Computed values

According to TASK, a neutral missing Ge atom (site 1 of 2) in ordered Sn₀.₂₅Ge₀.₇₅Se₂ [C2] (supercell size: 36 atoms) has a calculated largest gap near E_F of 1.234 eV and a calculated ε(lowest unoccupied) − ε(highest occupied) of 1.234 eV.

According to HSE06 hybrid DFT, a neutral missing O atom (site 1 of 3) in SrMoGeO₅ [C2/c] (supercell size: 32 atoms) has a calculated largest gap near E_F of 0.627 eV, a calculated ε(lowest unoccupied) − ε(highest occupied) of 0.627 eV, a cell spin magnetic moment of 10 μB and a maximum local spin moment of 1.761 μB.